pristine NiAl (110) facet, surface Ni atom (bonded to 6 Al and 4 Ni, and to W of the adsorbate; 0.2 Å below the adsorbate-free surface's top heavy atom) beside reacted WF6 (split into F5W (on Al and Ni) and F (on Al)), coverage 1.08 per nm² / PBEsol ΔSCF on r2SCAN+rVV10 geometries (remark: its lab check passed, but had no case like this; other products may be lower) / Ni 2p3/2 core-level binding energy (CLBE, Fermi-level reference, aligned to one measured peak) 853.41 eV / Ni 2p3/2 CLS relative to the substrate component 0.54 eV
bare NiSi(010), in the setting Pnma, whose b is the shortest axis, surface Ni atom (bonded to H and 4 Si, and to B of the adsorbate; 0.2 Å above the adsorbate-free surface's top heavy atom) beside reacted B2H6 (split into B2H5 (on Ni and Si) and H (on Si)), coverage 0.89 per nm² / RPBE ΔSCF on r2SCAN+rVV10 geometries (remark: its lab check passed, but had no case like this; the thin slab distorts; the surface is metastable, as it has a lower form; its calibration, in a metal, may not carry over; other products may be lower) / Ni 2p3/2 core-level binding energy (CLBE, Fermi-level reference, aligned to one measured peak) 853.04 eV